DFT results

## clean GaAs(110), surface Ga atom (bonded to 3 As, and to Cl of the adsorbate; 0.4 Å below the adsorbate-free surface's top heavy atom; one of 2 alike) beside intact adsorbed TiCl4, areal coverage of 0.74 per square nanometer
PBEsol ΔSCF on r²SCAN+rVV10 geometries results
remark: its lab check passed, but had no case like this; its calibration, in a metal, may not carry over
core-level Ga 2p3/2 binding energy (from the vacuum level of the adsorbate-free surface, calibrated to one measured line): 1121.96 eV

## hydroxylated wurtzite ZnO(10-10) with 3.0 terminal OH, 3.0 bridging OH and 3.0 H2O per nm², Ga atom (in C2H6Ga; bonded to 2 C, and to 2 O of the surface) of the adsorbed product of the step O-H* + GaMe3 → O-GaMe2* + CH4, areal coverage of 0.75 per square nanometer
HSE06 ΔSCF on r²SCAN+rVV10 geometries results
remark: its lab check passed, but had no case like this; its calibration, in a metal, may not carry over; the product may have lower forms
core-level Ga 2p3/2 binding energy (from the vacuum level of the adsorbate-free surface, calibrated to one measured line): 1121.85 eV

## clean GaN(10-10), Ga atom (bonded to 3 C, and to N of the surface) of intact adsorbed GaMe3, areal coverage of 1.01 per square nanometer
PBEsol ΔSCF on r²SCAN+rVV10 geometries results
remark: its lab check passed, but had no case like this; its calibration, in a metal, may not carry over; at best metastable, as a reacted form is lower
core-level Ga 2p3/2 binding energy (from the vacuum level of the adsorbate-free surface, calibrated to one measured line): 1120.81 eV